Calculated properties

scheelite VSmO4 (112) surface / r²SCAN / surface energy per unit area: 1.03 J/m²
cubic ZrBa6S8 (210) surface (Fm-3m) / r2SCAN+rVV10 / surface energy per unit area: 0.65 J/m²
tetragonal CdNaCsS2 (103) surface (I-4m2) / r²SCAN (remark: may be polar) / surface energy per unit area: 0.31 J/m²
triclinic Sc7La8SbO24 (1-10) surface (P-1) / r²SCAN / surface energy per unit area: 1.03 J/m²